Simulation summary

DFT-r2SCAN gives Zn at the In position (Zn_In) in Na3InO2 (No. 47) (1/4 substitution) an energy of substitution of -0.72 eV.

PBE+D3(BJ) gives the (010) facet of Ga3InP2As2 (No. 8) (10.0 Å thick film) (remark: doubtful: it includes the strain energy of another functional's geometry) a surface energy per unit area of 0.86 J m-2.

SevenNet-0 (machine-learned potential) predicts that Au2Ag (P-3m1) has an E_f of -0.04 eV/atom.

DFT-PBEsol gives the (11-20) surface of InGaN2 (R-3m) (4.7 Å film) an average nearest-neighbour interatomic distance of 2.131 Å, a separation of the film's two opposite outermost atomic planes of 3.366 Å and a minimum nearest-neighbour distance of 2.078 Å.

SevenNet-l3i5+D3(BJ) (machine-learned potential) predicts that Sn at the Sb position (Sn_Sb) in paraelectric SbSI (No. 62) (1/8 substitution) has an energy of substitution of -0.17 eV.

PET-MAD-S 1.6+D3(BJ) (machine-learned potential) predicts that Mo4S5TeSe2 (Pm) has a volume of 19.5 Å3/atom.

PBE+rVV10L predicts that WTaS4 (No. 12) has a calculated Eg of 0.00 eV.

DFT-r2SCAN predicts that the (001) facet of marcasite FeTe2 (No. 58) (11.5 Å thick film) (remark: doubtful) has a density of electronic states g(E) within roughly 0.2 eV on either side of the Fermi level of 0.281 states/eV per atom.